Computed values

Within SevenNet-l3i5 (machine-learned potential), IrMgPtTi in No. 119 is found to have a formation energy of -0.83 eV/atom.
Within DFT (r2SCAN), La4YGa5 in P4/mmm is found to have a formation energy of -0.64 eV/atom.